compound & space group & system & theory & remark & result \\
\hline
Co & P63/mmc & large monolayer island on the (0001) surface, unreconstructed, Wulff shape at 0 K from the close-packed steps (A and B in turn) and the open step along [1-100] & DFT (PBEsol) & the same calculation in r2SCAN+rVV10 missed its lab check & island aspect ratio (maximum width/minimum width) 1.11; fraction of the island perimeter formed by the alternating close-packed A and B steps 84 %; proportion of the island's total edge length formed by [1-100]-oriented open steps 16 % \\
zinc-blende SiGe & - & interstitial vanadium atom, an ordered alloy, charge +1, spin 2, about Td symmetry, nucleus: V with 4 Si at 2.51 Å and 6 Ge at 2.80 to 2.82 Å, part of the defect and with the most spin & PBEsol on HSE06 geometries & not checked against measurements; the ground state is unsure; not a gapped ground state in this method & eQV_zz/h (⁵¹V) 0.00 MHz \\
amorphous Ga2O3 & - & O atom (bonded to 3 Ga at 1.83 to 2.01 Å) (the 4th highest in coupling of 5 such), defect-free, quenched sample 6 & LAK on r2SCAN geometries & such values missed their lab check; a learned potential made the glass & oxygen-17 quadrupolar coupling C_Q 4.65 MHz \\
zincite (zinc oxide) & - & Sb at the Zn position (Sb$_{Zn}$), net spin 1 μB at charge +2 and 0 μB at charge +1 & hybrid DFT (HSE06) & one charge is never the lowest (negative U); such energies were too low in their lab check & vertical PL energy, conduction band electron captured by the defect at q = +2 0.41 eV; vertical photoionization energy for electron emission from charge state +1 2.07 eV; vertical emission energy for radiative capture of a hole by the defect in charge state +1 0.48 eV; vertical photoionisation energy for hole release from charge state +2 2.14 eV \\